MnNaO$_{2}$ [P2$_{1}$/c, monoclinic] | r²SCAN+U | formation energy per atom -2.0 eV/atom
InAgSe$_{2}$ [R$\bar{3}$m, rhombohedral] | HSE06 hybrid DFT | formation energy per atom -0.4 eV/atom [experimental value: InAgSe2 (I-42d): formation enthalpy = -241.8 kJ/mol]
Ta$_{2}$H [R3, rhombohedral] | r2SCAN meta-GGA | formation energy per atom -0.1 eV/atom [experimental value: Ta2H (phase not stated): formation enthalpy = -32.6 kJ/mol, or -0.113 eV/atom (single crystal, 298 K)]
CeNi2Al5 [Immm] | DFT (PBE) | formation energy per atom -0.6 eV/atom
Gd$_{2}$BaSe$_{4}$ [Fd$\bar{3}$m, cubic] | r2SCAN meta-GGA | formation energy per atom -2.1 eV/atom
gamma-Ag2WO4 [Fd-3m] | r2SCAN meta-GGA | formation energy per atom -1.4 eV/atom [experimental value: Ag2WO4 (phase not stated): formation enthalpy = -221.2 kcal/mol (298 K)]
AlZn$_{2}$CuSe$_{4}$ [I$\bar{4}$2m, tetragonal] | r²SCANh | formation energy per atom -0.9 eV/atom
Mo$_{2}$Tl$_{3}$Cl$_{9}$ [R3m, rhombohedral] | r²SCAN+U | formation energy per atom -1.3 eV/atom
BaMnNH [P4/nmm] | r2SCAN meta-GGA | formation energy per atom -0.6 eV/atom
W$_{2}$MnO$_{6}$ [P4$_{2}$/mnm, tetragonal] | r²SCAN+U | formation energy per atom -2.1 eV/atom
PbTl$_{2}$F$_{4}$ [P4/nmm, tetragonal] | r²SCAN+rVV10 | formation energy per atom -2.2 eV/atom
Cu$_{3}$Li$_{2}$S$_{3}$ [P$\bar{6}$m2, hexagonal] | r2SCAN meta-GGA | formation energy per atom -0.6 eV/atom
TiCuF$_{6}$ [P4/mmm, tetragonal] | r²SCAN+U | formation energy per atom -2.8 eV/atom
cubic perovskite CoCaO$_{3}$ | r2SCAN meta-GGA | formation energy per atom -1.9 eV/atom
Ag2Cu2O5 [P42/m] | r2SCAN meta-GGA | formation energy per atom -0.3 eV/atom
matlockite-type BaClF [P4/nmm] | PBE0 | formation energy per atom -3.5 eV/atom
CrDyB$_{4}$ [Pbam, orthorhombic] | r²SCAN+rVV10 | formation energy per atom -0.7 eV/atom
K3Fe2F8 [I4/mmm] | r2SCAN meta-GGA | formation energy per atom -2.7 eV/atom
SnPSeS$_{2}$ [Pc, monoclinic] | r²SCAN+rVV10 | formation energy per atom -0.4 eV/atom
Mn$_{2}$MgP$_{2}$ [P$\bar{3}$m1, trigonal] | r2SCAN meta-GGA | formation energy per atom -0.6 eV/atom
NaClO3 [P213] | DFT (PBE) | formation energy per atom -0.7 eV/atom [experimental value: formation enthalpy = -0.75819 eV/atom (298 K)]
FeBeLi$_{4}$N$_{4}$ [I222, orthorhombic] | r2SCAN meta-GGA | formation energy per atom -0.5 eV/atom
InO$_{3}$H$_{3}$ [Cc, monoclinic] | r2SCAN meta-GGA | formation energy per atom -1.4 eV/atom [experimental value: InO3H3 (Im-3): formation enthalpy = -895 kJ/mol, or -1.33 eV/atom (298 K)]
Co$_{3}$FeSc$_{2}$P$_{2}$ [Amm2, orthorhombic] | DFT (PBE) | formation energy per atom -0.8 eV/atom
TaOCl$_{3}$ [P4$_{2}$/mnm, tetragonal] | r²SCAN+rVV10 | formation energy per atom -2.1 eV/atom [experimental value: TaOCl3 (phase not stated): formation enthalpy = -1.85 eV/atom (298 K)]
TiScO$_{3}$ [R32, rhombohedral] | r2SCAN meta-GGA | formation energy per atom -3.4 eV/atom
NiCuBr$_{4}$ [Pmn2$_{1}$, orthorhombic] | r²SCAN+U+rVV10 | formation energy per atom -0.5 eV/atom
GaCu$_{2}$Ca [R$\bar{3}$m, rhombohedral] | r2SCAN meta-GGA | formation energy per atom -0.3 eV/atom
hollandite Mo$_{4}$KO$_{8}$ [I4/m, tetragonal] | r2SCAN meta-GGA | formation energy per atom -2.0 eV/atom
ThOCN$_{2}$ [P2$_{1}$/m, monoclinic] | r2SCAN meta-GGA | formation energy per atom -1.7 eV/atom
K2NaMnF6 [I4/m] | r²SCAN+U | formation energy per atom -3.0 eV/atom
double perovskite TaLa$_{2}$LiO$_{6}$ | DFT (PBE) | formation energy per atom -3.1 eV/atom